Computed values

Compound  Space group  Functional  Remark  Hole mass (harmonic mean over directions) [m_e]
Cs2I6KSc  Fm-3m, no. 225  r²SCAN  doubtful  1.222